Ga<sub>2</sub>O<sub>3</sub> in the amorphous phase, Ga atom (bonded to 4 O; to 5 O without the defect; 3.62 Å from the defect) at interstitial H (charge -1; as H on metal; nearest metals Ga at 1.6 Å, Ga at 1.8 Å, Ga at 3.3 Å, Ga at 3.3 Å and Ga at 3.4 Å) / r²SCAN (remark: such values missed their lab check; a learned potential made the glass; usually not the lowest form at this charge) / C_Q(⁷¹Ga) -24.2 MHz / quadrupolar asymmetry parameter η<sub>Q</sub> 0.69
amorphous oxide with a metal composition of In:Ga:Zn = 5:1:6, Ga atom (bonded to 4 O; 3.80 Å from the defect) at an O vacancy holding two H (charge +2; as one H on metal and a hydroxyl; the missing O was bonded to 4 Zn; nearest metals Zn at 1.9 Å, Zn at 1.9 Å, Zn at 2.0 Å, Zn at 2.0 Å and Ga at 3.6 Å) / r²SCAN (remark: such values missed their lab check; a learned potential made the glass) / C_Q(⁷¹Ga) -10.0 MHz / quadrupolar asymmetry parameter η<sub>Q</sub> 0.88